Relaxed structures from a DFT study of these cases:
- bis(ethylcyclopentadienyl)ruthenium adsorbed on a full inhibitor layer of 1,3-diisopropylimidazol-2-ylidene (bound by IiPr → C9H15N2* + ½ H2; 1.7 per nm²) on bare TiN(100)
- bis(ethylcyclopentadienyl)ruthenium adsorbed on a full inhibitor layer of 1,3-diisopropylimidazol-2-ylidene (bound by IiPr → C9H15N2* + ½ H2; 1.7 per nm²), less one molecule per cell, on bare TiN(100)

They can include metastable forms and reference structures, such as a clean host or a free molecule. Learned potentials proposed many of the starting structures, and made any amorphous part.

A slab (C41H63N86RuTi80), relaxed in r2SCAN+rVV10 with the first 80 atoms held:
271
Lattice="13.3585 0 0 0 13.3585 0 0 0 30" pbc="T T F"
N 0 0 6
N 6.679 0 6
Ti 4.676 0.668 6
Ti 11.355 0.668 6
N 2.672 1.336 6
N 9.351 1.336 6
Ti 0.668 2.004 6
Ti 7.347 2.004 6
N 5.343 2.672 6
N 12.023 2.672 6
Ti 3.34 3.34 6
Ti 10.019 3.34 6
N 1.336 4.008 6
N 8.015 4.008 6
Ti 6.011 4.676 6
Ti 12.691 4.676 6
N 4.008 5.343 6
N 10.687 5.343 6
Ti 2.004 6.011 6
Ti 8.683 6.011 6
N 0 6.679 6
N 6.679 6.679 6
Ti 4.676 7.347 6
Ti 11.355 7.347 6
N 2.672 8.015 6
N 9.351 8.015 6
Ti 0.668 8.683 6
Ti 7.347 8.683 6
N 5.343 9.351 6
N 12.023 9.351 6
Ti 3.34 10.019 6
Ti 10.019 10.019 6
N 1.336 10.687 6
N 8.015 10.687 6
Ti 6.011 11.355 6
Ti 12.691 11.355 6
N 4.008 12.023 6
N 10.687 12.023 6
Ti 2.004 12.691 6
Ti 8.683 12.691 6
Ti 0 0 8.112
Ti 6.679 0 8.112
N 4.676 0.668 8.112
N 11.355 0.668 8.112
Ti 2.672 1.336 8.112
Ti 9.351 1.336 8.112
N 0.668 2.004 8.112
N 7.347 2.004 8.112
Ti 5.343 2.672 8.112
Ti 12.023 2.672 8.112
N 3.34 3.34 8.112
N 10.019 3.34 8.112
Ti 1.336 4.008 8.112
Ti 8.015 4.008 8.112
N 6.011 4.676 8.112
N 12.691 4.676 8.112
Ti 4.008 5.343 8.112
Ti 10.687 5.343 8.112
N 2.004 6.011 8.112
N 8.683 6.011 8.112
Ti 0 6.679 8.112
Ti 6.679 6.679 8.112
N 4.676 7.347 8.112
N 11.355 7.347 8.112
Ti 2.672 8.015 8.112
Ti 9.351 8.015 8.112
N 0.668 8.683 8.112
N 7.347 8.683 8.112
Ti 5.343 9.351 8.112
Ti 12.023 9.351 8.112
N 3.34 10.019 8.112
N 10.019 10.019 8.112
Ti 1.336 10.687 8.112
Ti 8.015 10.687 8.112
N 6.011 11.355 8.112
N 12.691 11.355 8.112
Ti 4.008 12.023 8.112
Ti 10.687 12.023 8.112
N 2.004 12.691 8.112
N 8.683 12.691 8.112
N 0.001 -0.001 10.246
Ti 4.67 0.642 10.222
Ti 11.353 0.674 10.245
N 2.665 1.337 10.237
N 9.352 1.334 10.247
Ti 0.639 2.019 10.234
Ti 7.352 2.01 10.229
N 5.346 2.665 10.24
Ti 3.344 3.334 10.219
Ti 10.054 3.344 10.234
N 1.33 4.011 10.241
N 8.022 4.004 10.233
Ti 6.011 4.681 10.221
Ti 12.657 4.662 10.236
N 4.008 5.35 10.236
N 10.688 5.346 10.237
Ti 2.004 6.011 10.222
Ti 8.707 5.993 10.214
N 0 6.676 10.236
N 6.685 6.682 10.23
Ti 4.678 7.374 10.23
Ti 11.362 7.351 10.232
N 2.667 8.024 10.236
N 9.348 8.018 10.238
Ti 0.647 8.7 10.224
Ti 7.323 8.697 10.241
N 12.026 9.348 10.243
N 5.346 9.352 10.247
Ti 3.378 10.03 10.238
Ti 10.057 10.027 10.227
N 1.335 10.692 10.238
N 8.015 10.684 10.245
Ti 5.978 11.342 10.24
Ti 12.649 11.35 10.236
N 4.007 12.021 10.245
N 10.685 12.027 10.249
Ti 2.028 12.685 10.224
Ti 8.71 12.669 10.233
N 6.688 13.351 10.244
N 12.022 2.668 10.261
Ti 6.676 0.006 12.23
Ti 13.347 0.009 12.228
Ti 2.675 1.338 12.22
Ti 9.361 1.327 12.236
Ti 5.347 2.675 12.227
Ti 1.343 4.013 12.229
Ti 8.005 3.999 12.239
Ti 4.01 5.343 12.225
Ti 6.678 6.68 12.212
Ti 13.356 6.676 12.219
Ti 2.667 8.013 12.227
Ti 9.359 8.011 12.218
Ti 1.334 10.702 12.218
Ti 8.011 10.683 12.243
N 10.009 3.323 12.321
N 8.67 6.023 12.319
N 0.677 8.684 12.345
N 3.315 10.015 12.35
N 10.012 9.995 12.315
N 1.995 12.699 12.349
N 4.676 0.677 12.359
N 11.356 0.666 12.385
N 0.68 2.008 12.392
N 7.347 1.999 12.399
Ti 12.035 2.71 12.44
N 3.344 3.339 12.39
N 6.011 4.68 12.389
N 12.701 4.701 12.357
Ti 10.667 5.333 12.392
N 2.004 6.013 12.399
N 4.671 7.336 12.376
N 11.356 7.342 12.362
N 7.363 8.675 12.392
Ti 5.344 9.349 12.406
Ti 12.041 9.351 12.397
N 6.026 11.368 12.364
N 12.706 11.376 12.354
Ti 4.015 11.999 12.425
Ti 10.683 11.987 12.428
N 8.677 12.691 12.375
H 8.824 3.517 14.543
H 8.145 5.178 14.522
H 2.086 8.982 14.495
C 10.303 5.119 14.619
H 6.632 7.435 14.567
H 0.073 7.466 14.59
C 12.006 3.204 14.735
C 5.149 9.539 14.664
C 12.173 9.703 14.651
H 9.117 9.973 14.686
H 8.359 11.593 14.749
C 10.528 11.642 14.689
C 4.028 11.856 14.709
H 0.215 1.11 14.835
H 1.872 2.938 14.826
H 9.615 7.141 14.754
H 2.17 12.942 14.835
H 9.852 0.303 14.875
H 4.594 0.575 14.89
C 8.93 4.537 14.934
H 4.452 6.279 14.906
H 11.337 6.999 15.043
H 1.95 11.206 14.97
H 5.961 12.821 15
H 2.478 7.361 15.126
C 9.207 10.986 15.094
H 11.564 0.132 15.192
C 10.381 6.514 15.226
C 2.612 12.036 15.247
H 7.846 1.048 15.344
N 11.292 4.233 15.293
C 1.922 8.283 15.318
N 4.54 10.581 15.296
N 11.605 10.784 15.261
C 4.909 12.964 15.28
C 10.596 13.011 15.341
C 0.449 7.958 15.493
H 5.764 5.282 15.567
C 6.176 7.403 15.564
N 12.985 9.167 15.618
H 2.543 1.57 15.729
C 1.753 2.324 15.722
C 5.22 6.223 15.681
N 5.465 8.678 15.682
C 0.38 1.663 15.765
N 12.695 2.687 15.802
H 8.738 4.452 16.013
C 7.797 1.664 16.231
H 2.335 8.742 16.22
H 9.104 10.905 16.189
H 10.162 6.564 16.306
H 2.576 12.12 16.346
H 5.615 2.128 16.369
H 4.884 13.019 16.381
H 10.355 13.006 16.418
H 0.668 6.051 16.453
H 7.856 6.414 16.463
H 7.966 8.182 16.509
H 1.889 2.96 16.601
C 7.288 7.331 16.601
C 12.055 10.905 16.56
C 11.513 4.311 16.651
H 4.729 6.223 16.659
C 0.252 7.032 16.686
C 4.482 10.362 16.659
C 6.612 2.254 16.766
C 12.933 9.9 16.783
H 0.766 13.155 16.774
H 9.934 1.806 16.901
H 12.556 6.905 16.925
C 5.054 9.166 16.904
C 0.251 0.735 16.97
C 12.409 3.356 16.974
C 8.895 2.056 17.058
H 12.565 0.515 17.184
H 11.722 11.686 17.219
H 11.01 5.023 17.279
H 4.055 11.071 17.344
H 6.835 11.546 17.418
H 4.217 3.62 17.61
H 6.884 7.317 17.615
H 0.768 7.414 17.57
H 0.155 9.655 17.654
H 5.212 8.643 17.83
H 0.701 1.182 17.861
C 6.96 3.005 17.934
H 12.857 3.101 17.917
C 8.379 2.88 18.107
Ru 7.507 0.906 18.244
C 7.06 12.132 18.297
H 9.283 11.969 18.444
H 6.164 4.894 18.47
C 4.572 3.456 18.63
C 6.039 3.843 18.766
C 8.359 12.359 18.845
H 4.43 2.399 18.867
H 8.957 3.338 18.898
H 5.046 12.869 18.956
C 6.115 12.833 19.11
H 3.946 4.049 19.299
H 10.596 1.163 19.361
H 6.351 3.784 19.813
H 11.039 12.87 19.797
C 8.233 13.208 19.994
C 6.836 0.134 20.155
C 10.683 0.464 20.196
C 9.339 0.3 20.898
H 6.409 0.752 20.932
H 11.442 0.835 20.886
H 9.046 1.246 21.364
H 9.444 12.934 21.716

A slab (C41H63N86RuTi80), relaxed in r2SCAN+rVV10 with the first 80 atoms held:
271
Lattice="13.3585 0 0 0 13.3585 0 0 0 30" pbc="T T F"
N 0 0 6
N 6.679 0 6
Ti 4.676 0.668 6
Ti 11.355 0.668 6
N 2.672 1.336 6
N 9.351 1.336 6
Ti 0.668 2.004 6
Ti 7.347 2.004 6
N 5.343 2.672 6
N 12.023 2.672 6
Ti 3.34 3.34 6
Ti 10.019 3.34 6
N 1.336 4.008 6
N 8.015 4.008 6
Ti 6.011 4.676 6
Ti 12.691 4.676 6
N 4.008 5.343 6
N 10.687 5.343 6
Ti 2.004 6.011 6
Ti 8.683 6.011 6
N 0 6.679 6
N 6.679 6.679 6
Ti 4.676 7.347 6
Ti 11.355 7.347 6
N 2.672 8.015 6
N 9.351 8.015 6
Ti 0.668 8.683 6
Ti 7.347 8.683 6
N 5.343 9.351 6
N 12.023 9.351 6
Ti 3.34 10.019 6
Ti 10.019 10.019 6
N 1.336 10.687 6
N 8.015 10.687 6
Ti 6.011 11.355 6
Ti 12.691 11.355 6
N 4.008 12.023 6
N 10.687 12.023 6
Ti 2.004 12.691 6
Ti 8.683 12.691 6
Ti 0 0 8.112
Ti 6.679 0 8.112
N 4.676 0.668 8.112
N 11.355 0.668 8.112
Ti 2.672 1.336 8.112
Ti 9.351 1.336 8.112
N 0.668 2.004 8.112
N 7.347 2.004 8.112
Ti 5.343 2.672 8.112
Ti 12.023 2.672 8.112
N 3.34 3.34 8.112
N 10.019 3.34 8.112
Ti 1.336 4.008 8.112
Ti 8.015 4.008 8.112
N 6.011 4.676 8.112
N 12.691 4.676 8.112
Ti 4.008 5.343 8.112
Ti 10.687 5.343 8.112
N 2.004 6.011 8.112
N 8.683 6.011 8.112
Ti 0 6.679 8.112
Ti 6.679 6.679 8.112
N 4.676 7.347 8.112
N 11.355 7.347 8.112
Ti 2.672 8.015 8.112
Ti 9.351 8.015 8.112
N 0.668 8.683 8.112
N 7.347 8.683 8.112
Ti 5.343 9.351 8.112
Ti 12.023 9.351 8.112
N 3.34 10.019 8.112
N 10.019 10.019 8.112
Ti 1.336 10.687 8.112
Ti 8.015 10.687 8.112
N 6.011 11.355 8.112
N 12.691 11.355 8.112
Ti 4.008 12.023 8.112
Ti 10.687 12.023 8.112
N 2.004 12.691 8.112
N 8.683 12.691 8.112
N 0 -0.001 10.248
Ti 4.671 0.64 10.223
Ti 11.353 0.674 10.249
N 2.665 1.335 10.237
N 9.352 1.335 10.248
Ti 0.639 2.019 10.235
Ti 7.352 2.009 10.232
N 5.345 2.665 10.239
Ti 3.342 3.333 10.221
Ti 10.054 3.344 10.236
N 1.329 4.012 10.242
N 8.022 4.004 10.234
Ti 6.01 4.682 10.222
Ti 12.657 4.662 10.239
N 4.006 5.349 10.237
N 10.687 5.346 10.239
Ti 2.003 6.012 10.225
Ti 8.708 5.992 10.217
N -0.001 6.677 10.238
N 6.686 6.682 10.231
Ti 4.677 7.374 10.232
Ti 11.361 7.352 10.236
N 2.666 8.024 10.239
N 9.348 8.018 10.239
Ti 0.647 8.7 10.227
Ti 7.324 8.697 10.242
N 12.026 9.348 10.245
N 5.346 9.352 10.246
Ti 3.377 10.029 10.24
Ti 10.058 10.026 10.228
N 1.335 10.692 10.241
N 8.015 10.684 10.245
Ti 5.978 11.343 10.239
Ti 12.649 11.35 10.237
N 4.006 12.02 10.244
N 10.685 12.027 10.249
Ti 2.025 12.685 10.227
Ti 8.708 12.67 10.236
N 6.688 13.351 10.242
N 12.022 2.668 10.26
Ti 6.674 0.009 12.231
Ti 13.342 0.01 12.231
Ti 2.676 1.334 12.22
Ti 9.362 1.325 12.237
Ti 5.346 2.678 12.224
Ti 1.345 4.014 12.23
Ti 8.003 3.999 12.24
Ti 4.009 5.342 12.225
Ti 6.676 6.681 12.213
Ti 13.352 6.677 12.222
Ti 2.669 8.013 12.229
Ti 9.362 8.008 12.219
Ti 1.336 10.703 12.22
Ti 8.013 10.682 12.241
N 10.008 3.322 12.318
N 8.67 6.022 12.323
N 0.676 8.685 12.345
N 10.012 9.997 12.315
N 6.029 11.365 12.349
N 4.674 0.677 12.353
N 11.355 0.665 12.387
N 0.68 2.008 12.389
N 7.345 1.999 12.4
Ti 12.039 2.714 12.44
N 3.343 3.339 12.388
N 6.01 4.68 12.388
N 12.701 4.702 12.357
Ti 10.663 5.327 12.396
N 2.005 6.014 12.4
N 4.671 7.337 12.375
N 11.355 7.342 12.365
N 7.363 8.674 12.39
Ti 5.347 9.35 12.404
Ti 12.039 9.359 12.401
N 3.316 10.017 12.354
N 12.705 11.377 12.353
Ti 4.019 11.997 12.422
Ti 10.679 11.989 12.427
N 1.996 12.696 12.359
N 8.676 12.692 12.371
H 8.132 5.088 14.516
H 2.072 9.104 14.519
H 8.863 3.448 14.571
C 10.297 5.092 14.623
H 6.607 7.417 14.558
H 0.088 7.525 14.581
C 12.023 3.203 14.731
C 5.173 9.547 14.66
C 12.158 9.73 14.659
H 9.145 9.943 14.692
H 8.333 11.538 14.698
C 10.501 11.656 14.692
C 4.159 11.905 14.702
H 4.913 0.572 14.841
H 0.29 1.158 14.803
H 1.887 3.041 14.842
H 9.579 7.104 14.759
H 6.187 12.696 14.798
H 2.386 13.12 14.834
H 9.748 0.288 14.897
C 8.938 4.478 14.942
H 4.411 6.303 14.886
H 11.305 6.987 15.051
H 2.491 7.459 15.064
C 9.191 10.967 15.077
H 11.472 0.188 15.198
C 10.354 6.488 15.232
H 2.08 11.432 15.189
C 5.183 12.93 15.184
N 11.3 4.222 15.293
C 1.926 8.364 15.309
N 4.589 10.603 15.292
N 11.591 10.815 15.265
C 2.808 12.241 15.319
C 10.526 13.025 15.351
C 0.459 8.011 15.489
H 7.695 1.033 15.595
H 5.696 5.28 15.565
C 6.152 7.392 15.555
N 12.98 9.207 15.624
C 0.432 1.696 15.745
H 2.603 1.686 15.727
C 1.782 2.406 15.725
C 5.171 6.233 15.668
N 5.469 8.681 15.678
N 12.72 2.692 15.794
H 8.742 4.412 16.023
H 2.349 8.778 16.227
H 9.059 10.909 16.172
H 10.132 6.531 16.312
H 5.275 12.965 16.282
C 7.658 1.706 16.439
H 0.733 6.104 16.435
H 2.867 12.463 16.4
H 10.296 13.004 16.431
H 5.508 2.317 16.483
H 7.806 6.361 16.456
H 7.967 8.126 16.486
H 1.883 3.033 16.615
H 4.67 6.251 16.641
C 7.265 7.296 16.588
C 12.053 10.951 16.558
C 11.524 4.3 16.651
C 0.279 7.069 16.671
C 4.526 10.388 16.654
H 0.87 13.185 16.727
C 12.936 9.95 16.783
C 0.318 0.742 16.929
C 6.5 2.402 16.9
H 12.585 6.903 16.894
C 5.071 9.178 16.9
C 12.43 3.353 16.968
H 12.636 0.48 17.116
H 9.782 1.771 17.144
H 11.719 11.733 17.213
C 8.757 2.084 17.268
H 11.015 5.005 17.282
H 4.108 11.103 17.338
H 6.866 7.304 17.604
H 0.771 7.46 17.565
H 0.174 9.717 17.648
H 4.147 3.859 17.657
H 0.732 1.187 17.838
H 5.206 8.647 17.825
H 6.853 11.634 17.828
H 12.889 3.103 17.908
C 6.868 3.208 18.026
C 8.27 3.004 18.247
H 9.469 11.655 18.293
H 6.139 5.163 18.391
Ru 7.246 1.099 18.493
C 4.501 3.804 18.689
C 6.861 12.316 18.667
C 5.982 4.148 18.78
H 4.729 13.011 18.787
H 10.508 0.476 19.012
H 4.321 2.788 19.049
H 8.858 3.482 19.017
C 5.738 13.04 19.173
H 3.899 4.498 19.281
C 9.363 12.023 19.318
H 11.481 12.443 19.535
C 8.008 12.641 19.46
C 10.522 12.953 19.657
H 6.3 4.172 19.827
H 9.411 11.136 19.963
C 6.183 0.461 20.285
C 7.58 0.216 20.459
H 10.467 13.298 20.691
H 5.572 1.11 20.894
H 8.204 0.655 21.223

A slab (C27H45N86Ti80), relaxed in r2SCAN+rVV10 with the first 80 atoms held:
238
Lattice="13.3585 0 0 0 13.3585 0 0 0 25" pbc="T T F"
N 0 0 6
N 6.679 0 6
Ti 4.676 0.668 6
Ti 11.355 0.668 6
N 2.672 1.336 6
N 9.351 1.336 6
Ti 0.668 2.004 6
Ti 7.347 2.004 6
N 5.343 2.672 6
N 12.023 2.672 6
Ti 3.34 3.34 6
Ti 10.019 3.34 6
N 1.336 4.008 6
N 8.015 4.008 6
Ti 6.011 4.676 6
Ti 12.691 4.676 6
N 4.008 5.343 6
N 10.687 5.343 6
Ti 2.004 6.011 6
Ti 8.683 6.011 6
N 0 6.679 6
N 6.679 6.679 6
Ti 4.676 7.347 6
Ti 11.355 7.347 6
N 2.672 8.015 6
N 9.351 8.015 6
Ti 0.668 8.683 6
Ti 7.347 8.683 6
N 5.343 9.351 6
N 12.023 9.351 6
Ti 3.34 10.019 6
Ti 10.019 10.019 6
N 1.336 10.687 6
N 8.015 10.687 6
Ti 6.011 11.355 6
Ti 12.691 11.355 6
N 4.008 12.023 6
N 10.687 12.023 6
Ti 2.004 12.691 6
Ti 8.683 12.691 6
Ti 0 0 8.112
Ti 6.679 0 8.112
N 4.676 0.668 8.112
N 11.355 0.668 8.112
Ti 2.672 1.336 8.112
Ti 9.351 1.336 8.112
N 0.668 2.004 8.112
N 7.347 2.004 8.112
Ti 5.343 2.672 8.112
Ti 12.023 2.672 8.112
N 3.34 3.34 8.112
N 10.019 3.34 8.112
Ti 1.336 4.008 8.112
Ti 8.015 4.008 8.112
N 6.011 4.676 8.112
N 12.691 4.676 8.112
Ti 4.008 5.343 8.112
Ti 10.687 5.343 8.112
N 2.004 6.011 8.112
N 8.683 6.011 8.112
Ti 0 6.679 8.112
Ti 6.679 6.679 8.112
N 4.676 7.347 8.112
N 11.355 7.347 8.112
Ti 2.672 8.015 8.112
Ti 9.351 8.015 8.112
N 0.668 8.683 8.112
N 7.347 8.683 8.112
Ti 5.343 9.351 8.112
Ti 12.023 9.351 8.112
N 3.34 10.019 8.112
N 10.019 10.019 8.112
Ti 1.336 10.687 8.112
Ti 8.015 10.687 8.112
N 6.011 11.355 8.112
N 12.691 11.355 8.112
Ti 4.008 12.023 8.112
Ti 10.687 12.023 8.112
N 2.004 12.691 8.112
N 8.683 12.691 8.112
N 0 -0.001 10.246
Ti 4.671 0.64 10.221
Ti 11.353 0.675 10.245
N 2.665 1.336 10.236
N 9.352 1.335 10.245
Ti 0.639 2.019 10.233
Ti 7.351 2.008 10.227
N 5.345 2.666 10.237
Ti 3.342 3.334 10.218
Ti 10.055 3.344 10.233
N 1.329 4.012 10.241
N 8.021 4.004 10.233
Ti 6.009 4.683 10.22
Ti 12.655 4.663 10.238
N 4.006 5.35 10.234
N 10.687 5.346 10.241
Ti 2.003 6.013 10.225
Ti 8.709 5.993 10.219
N -0.001 6.678 10.239
N 6.686 6.682 10.231
Ti 4.677 7.374 10.229
Ti 11.36 7.352 10.237
N 2.666 8.025 10.237
N 9.348 8.018 10.24
Ti 0.645 8.701 10.227
Ti 7.324 8.696 10.242
N 12.025 9.349 10.246
N 5.346 9.352 10.245
Ti 3.377 10.03 10.241
Ti 10.058 10.025 10.227
N 1.335 10.693 10.241
N 8.015 10.684 10.244
Ti 5.978 11.343 10.236
Ti 12.649 11.35 10.236
N 4.007 12.021 10.245
N 10.684 12.027 10.247
Ti 2.026 12.685 10.226
Ti 8.708 12.669 10.232
N 6.688 13.351 10.24
N 12.023 2.668 10.258
Ti 6.677 0.011 12.23
Ti 13.342 0.009 12.229
Ti 2.675 1.334 12.219
Ti 9.363 1.324 12.233
Ti 5.344 2.678 12.222
Ti 1.345 4.015 12.229
Ti 8.001 3.998 12.234
Ti 4.009 5.343 12.223
Ti 6.678 6.68 12.213
Ti 13.35 6.677 12.224
Ti 2.666 8.014 12.228
Ti 9.361 8.008 12.222
Ti 1.337 10.705 12.221
Ti 8.012 10.682 12.241
N 10.008 3.32 12.315
N 8.668 6.017 12.337
N 0.675 8.687 12.347
N 10.011 9.999 12.316
N 6.03 11.365 12.346
N 4.675 0.678 12.354
N 11.356 0.666 12.384
N 0.681 2.009 12.385
N 7.345 2.001 12.395
Ti 12.044 2.712 12.435
N 3.343 3.34 12.386
N 6.009 4.679 12.389
N 12.7 4.701 12.356
Ti 10.658 5.323 12.402
N 2.004 6.015 12.402
N 4.671 7.338 12.371
N 11.353 7.342 12.372
N 7.363 8.674 12.389
Ti 5.346 9.348 12.402
Ti 12.038 9.365 12.405
N 3.317 10.019 12.358
N 12.703 11.379 12.353
Ti 4.026 12 12.426
Ti 10.676 11.993 12.427
N 1.997 12.697 12.363
N 8.675 12.692 12.366
H 6.584 7.391 14.543
H 2.059 9.144 14.536
H 8.961 3.332 14.607
H 8.136 4.924 14.557
C 10.306 5.049 14.64
H 0.073 7.56 14.592
C 12.062 3.198 14.721
C 5.186 9.544 14.657
C 12.147 9.764 14.661
H 9.16 9.937 14.705
H 8.31 11.51 14.685
C 10.476 11.678 14.69
C 4.216 11.921 14.709
H 0.339 1.168 14.764
H 1.946 3.042 14.824
H 4.315 6.379 14.823
H 9.508 7.028 14.781
H 6.241 12.738 14.784
H 2.436 13.126 14.846
H 9.656 0.28 14.909
H 4.95 0.595 14.864
C 8.982 4.363 14.977
H 11.239 6.979 15.071
H 2.469 7.494 15.061
C 9.179 10.966 15.077
H 11.393 0.25 15.163
H 2.143 11.438 15.207
C 5.24 12.952 15.186
N 11.35 4.22 15.291
C 10.307 6.444 15.253
C 1.911 8.398 15.319
N 4.648 10.618 15.297
N 11.575 10.849 15.265
C 2.866 12.252 15.334
C 10.473 13.052 15.345
H 5.567 5.27 15.413
C 6.106 7.356 15.53
C 0.443 8.048 15.498
C 5.081 6.233 15.588
N 12.965 9.243 15.63
C 0.487 1.695 15.711
H 2.659 1.669 15.682
C 1.843 2.394 15.698
N 5.475 8.669 15.671
N 12.786 2.7 15.771
H 8.803 4.304 16.064
H 2.341 8.8 16.241
H 9.041 10.922 16.171
H 10.087 6.476 16.333
H 5.345 12.97 16.284
H 7.727 6.252 16.394
H 2.927 12.478 16.412
H 10.274 13.035 16.431
H 0.707 6.144 16.455
H 1.956 3.006 16.596
C 11.601 4.308 16.644
H 4.596 6.206 16.568
C 7.19 7.179 16.581
H 7.902 8.005 16.556
C 12.028 10.983 16.561
C 0.258 7.111 16.684
C 4.606 10.409 16.661
H 0.897 13.166 16.673
C 12.914 9.985 16.789
C 0.357 0.728 16.883
C 12.518 3.367 16.946
H 12.563 6.952 16.904
C 5.118 9.183 16.899
H 12.671 0.479 17.06
H 11.684 11.759 17.218
H 11.11 5.02 17.279
H 4.227 11.141 17.35
H 6.763 7.113 17.584
H 0.748 7.505 17.577
H 0.142 9.751 17.66
H 0.772 1.156 17.799
H 5.254 8.649 17.822
H 12.997 3.123 17.878
